Simulation summary

compound; case; theory; remark; quadrupole coupling C_Q of ¹⁷O [MHz]
low-density non-crystalline InGaZnO₄ (mass density 4.75 g/cm³); "O atom (bonded to 2 In, 1 Ga and 1 Zn; 2.85 Å from the defect) at an O vacancy (charge 0; the missing O was bonded to 2 In, 1 Ga and 1 Zn; nearest metals Zn at 1.8 Å, Ga at 1.9 Å, In at 2.6 Å, In at 2.6 Å and Ga at 3.3 Å)"; HSE06 on r²SCAN geometries; "such values missed their lab check; a learned potential made the glass"; 3.08